Simulation summary

With r2SCAN meta-GGA, we obtain for a Zn atom (bonded to 4 O; 3.44 Å from the defect) at an O vacancy (charge +2; the missing O was bonded to 2 Ga and 1 Zn; nearest metals Ga at 2.1 Å, Zn at 2.2 Å, Ga at 2.6 Å, Zn at 3.0 Å and In at 3.2 Å) in InGaZnO4 with an amorphous structure (remark: such values missed their lab check; a learned potential made the glass; the sign means little, as η is near 1) a ⁶⁷Zn NQCC (C_Q) of 16.3 MHz and an electric-field-gradient (EFG) asymmetry η of 0.92.